Computed values

derived from a search for surface states (r2SCAN) gives InVO4-V (remark: may differ on a face or cut of like energy) a share of the crystal's semilocal gap that the face keeps of 89 %.